Computed values

crystal & functional & remark & W_sep [J/m²] \\
\hline
hexagonal Hf(10-11)/tetragonal Pb₂ZrTiO₆(100) [perovskite (110)] stack & r2SCAN+rVV10 & this method failed a lab check: work of separation & 3.59 \\